DFT results

## substrate-free Hf0.5Zr0.5O2 film 6 cation layers thick, cut parallel to the (-111) plane of the monoclinic P21/c crystal, Hf and Zr in alternate planes, with 2 H2O taken up on each face, doped with 2 N for O and 1 O vacancy per 44 Å² cell, dopants in the second cation layer at the face with the higher vacuum level before doping
PBEsol on r2SCAN+rVV10 geometries results
remark: the same calculation in r2SCAN+rVV10 missed its lab check
dopant segregation energy with respect to the film centre (negative if favourable): -0.051 eV per N